First-principles data

Formula & Symmetry & Case & Theory & Remark & Result \\
\hline
hexagonal cobalt & P6$_{3}$/mmc & cleavage along a (0001) plane doped with Li at Co sites, lithium sheet concentration 4.78/nm², equivalent to 1 in every 4 primitive planar cells, neutral supercell, split at an interlayer distance of 1.98 Å & RPBE on rescaled PBEsol geometries & not checked against measurements & rigid ΔW$_{sep}$ per Li atom (doped minus pure crystal) -0.41 eV; critical cleavage stress σ$_{c}$ for rigid separation, estimated at the PBEsol peak-stress opening 26.0 GPa; peak traction change Δσ$_{max}$/σ$_{max}$,0 relative to the pure crystal (estimated at the PBEsol peak opening) -10.0 % \\
cubic silicon & Fd-3m & (111) cleavage through a layer of interstitial Li, lithium sheet concentration 1.95/nm², equivalent to 1 in every 4 primitive planar cells, neutral supercell, split at an interlayer distance of 2.36 Å & r2SCAN+rVV10 on r2SCAN geometries & not checked against measurements & rigid ΔW$_{sep}$ per Li atom (doped minus pure crystal) -1.05 eV; σ$_{max}$ of the rigid traction–separation curve (estimated at the r²SCAN peak position) 18.5 GPa; relative change in peak traction compared with the pure crystal, estimated at the r2SCAN peak opening -18.5 % \\
cubic rhodium & Fm-3m & cleavage along a (111) plane doped with Li at Rh sites, lithium sheet concentration 4.0/nm², equivalent to 1 in every 4 primitive planar cells, neutral supercell, split at an interlayer distance of 2.19 Å & RPBE on rescaled r2SCAN geometries & not checked against measurements; may be of another magnetic state & rigid ΔW$_{sep}$ per Li atom (doped minus pure crystal) -0.26 eV; σ$_{max}$ of the rigid traction–separation curve (estimated at the r²SCAN peak position) 27.1 GPa; relative change in peak traction compared with the pure crystal, estimated at the r2SCAN peak opening -9.0 % \\
hexagonal aluminum nitride & P6$_{3}$mc & (10-10) cleavage through a layer of interstitial Li, B4 structure, planar density of lithium atoms 1.62/nm², equivalent to 1 in 4 primitive cells of the plane, zero net cell charge, atomic layers 1.79 Å apart at the cleavage plane, each half ending in Al and N & r2SCAN meta-GGA & not checked against measurements & rigid ΔW$_{sep}$ per Li atom (doped minus pure crystal) -4.02 eV; peak tensile stress in unrelaxed cleavage 38.7 GPa; peak traction change Δσ$_{max}$/σ$_{max}$,0 relative to the pure crystal -13.2 % \\